DFT results

Within r²SCAN+rVV10, NaOH·2H2O [Cm] is found to have a magnetic moment of 0.00 μB per atom.